Simulation summary

When Na3Li2PuO6 (C2/m) is calculated with r²SCAN+U, the nearest neighbours (Pu–O) is 1.99 Å, the nearest neighbours (Li–O) is 2.18 Å and the nearest neighbours (Na–O) is 2.32 Å.
When La₃CoBi (Pm) is calculated with r²SCAN+rVV10, the nearest neighbours (Co–Co) is 2.30 Å, the nearest neighbours (La–Co) is 2.40 Å and the nearest neighbours (La–Bi) is 3.41 Å.
We ran r2SCAN on NaAg2US4 (I-4m2) and found that its nearest neighbours (U–S) is 2.55 Å, its nearest neighbours (Ag–S) is 2.71 Å and its nearest neighbours (Na–S) is 2.72 Å.
When HgMnI₃ (P-1) is calculated with r²SCAN+U+rVV10, the nearest neighbours (Hg–Hg) is 2.61 Å and the nearest neighbours (Mn–I) is 2.67 Å.
When Rb4Tl3AgCl8 (R-3m) is calculated with r²SCAN+rVV10, the nearest neighbours (Ag–Cl) is 2.92 Å, the nearest neighbours (Tl–Cl) is 3.15 Å and the nearest neighbours (Rb–Cl) is 3.19 Å.
When ZrRhIn (P-62m) is calculated with r2SCAN, the nearest neighbours (Rh–In) is 2.68 Å and the nearest neighbours (Zr–Rh) is 2.88 Å.
When Pd₃Cu₂Au₃ (Pmmm) is calculated with r2SCAN, the nearest neighbours (Pd–Cu) is 2.74 Å and the nearest neighbours (Pd–Au) is 2.75 Å.
When CaCu₂Al₅ (Immm) is calculated with r2SCAN, the nearest neighbours (Cu–Al) is 2.38 Å and the nearest neighbours (Ca–Cu) is 3.12 Å.
We ran r2SCAN on RbSrF₃ (P4/mbm) and found that its nearest neighbours (Sr–F) is 2.39 Å and its nearest neighbours (Rb–F) is 2.90 Å.
When LaMn₄Si₂ (P4₂/mnm) is calculated with r2SCAN, the nearest neighbours (Mn–Si) is 2.56 Å and the nearest neighbours (La–Si) is 3.10 Å.
We ran r2SCAN on Ca₂Ag₄Zn₃Al (P-4m2) and found that its nearest neighbours (Ag–Zn) is 2.55 Å, its nearest neighbours (Ag–Al) is 2.64 Å and its nearest neighbours (Ca–Ag) is 3.23 Å.
When RbCuSb2Cl8 (P-1) is calculated with r²SCAN+rVV10, the nearest neighbours (Cu–Cl) is 2.12 Å, the nearest neighbours (Sb–Cl) is 2.42 Å and the nearest neighbours (Rb–Cl) is 3.19 Å.
When Rh2PdSb (I4/mmm) is calculated with r2SCAN, the nearest neighbours (Rh–Pd) is 2.74 Å and the nearest neighbours (Rh–Sb) is 2.74 Å.
We ran r2SCAN on PdCuGa₄ (I4/mcm) and found that its nearest neighbours (Pd–Cu) is 2.57 Å and its nearest neighbours (Pd–Ga) is 2.62 Å.
We ran r2SCAN on SrRh₂GaSn (P4/nmm) and found that its nearest neighbours (Rh–Ga) is 2.49 Å, its nearest neighbours (Rh–Sn) is 2.63 Å and its nearest neighbours (Sr–Ga) is 3.39 Å.
We ran r2SCAN on Sc₃ZnO (Cmcm) and found that its nearest neighbours (Sc–O) is 2.25 Å and its nearest neighbours (Sc–Zn) is 2.78 Å.